Calculated properties

SrMg2In3 in Cmcm; r2SCAN; formation energy -0.3 eV/atom
NbRhPt14 in P4/mmm, #123; r2SCAN; formation energy -0.2 eV/atom
Ti2Ni9Zn in P4/mmm, #123; r2SCAN; formation energy -0.4 eV/atom
RhGaAl in I4mm, #107; r2SCAN; formation energy -0.7 eV/atom
Y2TiRh5B2 in P4/mbm, #127; r2SCAN; formation energy -0.8 eV/atom
RaSrCaSeO6 in F-43m; r2SCAN; formation energy -2.3 eV/atom
RbK2NaBr4 in Cmcm, #63; r2SCAN+rVV10; formation energy -1.9 eV/atom
BaMgAg2In2 in P-3m1, #164; r2SCAN; formation energy -0.3 eV/atom
LiTi2O4 in P2/m, #10; r2SCAN+U; formation energy -3.1 eV/atom
phenakite-type LiGaSiO4; r2SCAN; formation energy -2.6 eV/atom
Pt2Ag4Au5 in C2/m, #12; r2SCAN; formation energy -0.1 eV/atom
PbInI2Cl in Cmcm, #63; r2SCAN+rVV10; formation energy -0.8 eV/atom
Ba2YMn2F11 in P32, #145; r2SCAN+U; formation energy -3.8 eV/atom
Ti6GeTe2 in P-62m; r2SCAN; formation energy -0.6 eV/atom
Zr6Co5Ru in Cmmm; r2SCAN; formation energy -0.4 eV/atom
Pt5ZnAl2 in Cmmm, #65; r2SCAN; formation energy -0.8 eV/atom